Computed values

## CmAs in Fm-3m, No. 225
r2SCAN+rVV10 results
interband contribution to ε$_2$ at 0.5 eV: 11
interband contribution to ε$_2$ at 0.75 eV: 13
interband contribution to ε$_2$ at 1 eV: 10
interband contribution to ε$_2$ at 1.25 eV: 10
interband contribution to ε$_2$ at 1.5 eV: 10
interband contribution to ε$_2$ at 2 eV: 9.7